DFT results

Formula & Space group & expt. & Functional & Remark & Calculated bandgap energy [eV] \\
\hline
Cs2Pb2O3 & Cmcm & - & r²SCAN+rVV10 & - & 1.88 \\
Mg3P2 & P-3m1 & Mg3P2 (Ia-3): band gap = 1.6 eV (approximate value) & HSE06 & - & 1.84 \\
Li4Ba3SrF12 & Im-3m & - & DD-r²SCANH with spin-orbit coupling & - & 11.72 \\
P4O6 & P2_1/m & - & r²SCAN+rVV10 & - & 3.88 \\
W2Os5BeB2 & P4/mbm & - & r2SCAN & - & 0.00 \\
Ti3Sn4Ge2F24 & C2 & - & HSE06 & - & 4.17 \\
rhombohedral CuI & R-3m & CuI (γ, F-43m): band gap = 3.1 eV (direct) & HSE06 & - & 2.97 \\
MgRh2Ge & Fm-3m & - & r2SCAN & - & 0.00 \\
ErSeI & Pmmn & - & HSE06 & 4f levels left out & 2.86 \\
RbTlI3Br & I4mm & - & HSE06 & - & 2.69 \\
BaSn3S4 & R3m & - & DD-RSH-CAM with spin-orbit coupling & - & 0.72 \\
MoSi & Pm-3m & - & r2SCAN & - & 0.00 \\